{"formula": "Zr3RhZn3Ge2", "sg": "P-62m", "xc": "GGA-PBEsol", "elastic stiffness c33 [GPa]": 208.7, "elastic stiffness c44 [GPa]": 105.8, "Poisson's ratio ν_H in the Hill approximation": 0.269, "longitudinal sound speed in the polycrystalline material [km s⁻¹]": 5.484, "polycrystalline transverse sound velocity [km s⁻¹]": 3.084, "θ_D from elastic constants [K]": 400.2}